DFT results

zinc-blende BAs, Fe in an interstitial position, defect charge +1, spin magnetic moment 3 μB by DFT (PBEsol) (remark: its small supercell probably lowers the symmetry; rough, as its electronic state depends on the k-points; sensitive to a small gap between the defect's levels) => spring constant for stretching between iron and the closest boron atom 5.4 eV/Å², radial force constant kr between Fe and each of the 2nd to 3rd closest neighbouring B atoms 4.2 eV/Å², spring constant along the line from iron to the 4th closest boron atom 3.5 eV/Å², spring constant for stretching between iron and the closest arsenic atom 4.9 eV/Å², radial force constant kr between Fe and each of the 2nd to 3rd closest neighbouring As atoms 4.6 eV/Å², k_stretch(Fe–As) for the 4th–5th nearest As 3.7 eV/Å²
BN (F-43m, cubic), Fe in an interstitial position, q = +1, 1 unpaired spin by r2SCAN meta-GGA (remark: rough, as an atom is too loosely held to be harmonic) => spring constant along the Fe–B axis for each of the 2 nearest B atoms 18.9 eV/Å², Fe–B bond-stretching force constant k (3rd closest B atom) 17.2 eV/Å², spring constant along the line from iron to the 4th closest boron atom 16.0 eV/Å², spring constant along the Fe–N axis for each of the 2 nearest N atoms 18.6 eV/Å², Fe–N bond-stretching force constant k (3rd closest N atom) 15.6 eV/Å², spring constant along the line from iron to the 4th closest nitrogen atom 12.3 eV/Å²